Computed values

When the reaction HfCp(NMe2)3 → Hf(C5H5)(NMe2)2* + NMe2* (HfCp(NMe2)3 = (cyclopentadienyl)tris(dimethylamido)hafnium) at a full inhibitor layer of bis(dimethylamino)dimethylsilane (bound by SiMe2(NMe2)2 → SiC6H17N2* + ½ H2; 1.9 per nm²) on clean Ru(0001) (surface cell area 1.57 nm²) is calculated with r2SCAN+rVV10 (remark: an unconfirmed saddle; the inhibitors move aside, over an unknown barrier), the partial charge of the reacting Ru atom at the transition state from Bader analysis is 0.15 e, the partial charge of the reacting Hf atom at the transition state from Bader analysis is 2.22 e and the partial charge of the reacting N atom at the transition state from Bader analysis is -1.10 e. We ran RPBE//rev-vdW-DF2 on WOCl2 adsorbed on the W (110) facet (remark: the same calculation in rev-vdW-DF2 missed its lab check; may be bound too weakly, as this method favours another spin; some starts fell apart, so it may be short-lived) and found that its surface binding energy of the adsorbate, E_b (negative if bound) is -3.77 eV and its formation energy (reference phases: W(s), HCl(g), H2O(g), H2(g)) is -2.69 eV. When one H atom captured in an O vacancy in a-InGaZnO_x (In:Ga:Zn = 5:1:6) is calculated with HISS (remark: a learned potential made the glass; not checked against measurements; leaves out sites that trap nothing; some of its traps are shallow in r2SCAN, and may ionise in a larger cell), the σ of ε(+1/-1) over sites is 0.35 eV and the site-to-site variation (standard deviation) of the +1/-1 level, after any energetically favorable hop at each charge is 0.34 eV. When gaseous RuO⁻ (quartet, anion of: ruthenium monoxide) is calculated with ωB97X-D3(BJ), the zero-point energy E_ZP is 0.056 eV and the ω_harm is 907 cm-1.